Simulation summary

Crystal	System	Theory	Calculated lowest direct band-gap energy E_dir [eV]
WSeTe	freestanding sheet, ε = +1% along the shortest lattice translation, zero transverse strain	DFT-PBEsol	1.382